First-principles data

Cd2Pb2As3P in C2 by r²SCAN+rVV10 => density 6.46 g/cm³, energy above competing phases 133 meV/atom, cohesive energy 2.71 eV/atom, states at Fermi level 0.00 per eV per atom
chalcopyrite copper indium sulfide by the relaxation of a second structure type (r²SCAN+rVV10) => computed change of the functional's gap to the α-NaFeO2-type form -0.36 eV, change of volume to the α-NaFeO2-type form -16.8 %
Ti2SnO6 in P42/mnm, light: sun, lifetime: 1, gap: HSE06, bands: semilocal by AMSET (on r²SCAN+U's bands) => mobility of electrons in the cell 44.3 cm²/(V s), mobility of holes in the cell 33.8 cm²/(V s)
beta-tin monosulfide in Cmcm by AFQMC on cohesion (against r²SCAN+rVV10) => correction by AFQMC to the cohesive energy -0.03 eV per atom
YHfNi in P4/nmm by r2SCAN meta-GGA => shear modulus 36 GPa, Young's modulus 95 GPa
LiNbO3-type zinc metastannate in R3c by r2SCAN meta-GGA => volume 11.2 Å³/atom
CaLaFeWO6 in Pc, transition: Curie by HSE06 fit to orders, Monte Carlo => Curie temperature by the fit to orders in HSE06 125 K
Al2VO5 in C2/c by r²SCAN+U+rVV10 => shear modulus 137 GPa, Young's modulus 344 GPa